crystal	space group	case	observed	theory	theoretical energy band gap [eV]
BeZn5Te6	#156	-	-	Hartree-Fock	8.19
Sn	#63	+3% biaxial strain in the (001) plane, other dimensions held	unstrained Sn (α, Fd-3m): band gap = 0.0 eV (0 K)	DFT-LDA	0.00
BaSrTl4S4	#10	-	-	revM06	3.33
YFeB	#129	+3% biaxial strain in the (001) plane, other dimensions held	-	DFT-LDA	0.00
C36H30N4	P-1	at 2 GPa	-	HSE06+D3(BJ)	1.22
S	#14	+2% biaxial strain in the (010) plane	unstrained S (native sulfur, Fddd): band gap = 2.6 eV (approximate)	GW (G0W0 from PBEsol)	3.55
LaNiO2	P4/mmm	at 5 GPa	-	PBEsol+U	0.00
2H-CuAlO2	P63/mmc	+0.8% uniaxial strain along [11-20]	-	DD-r2SCANH	3.82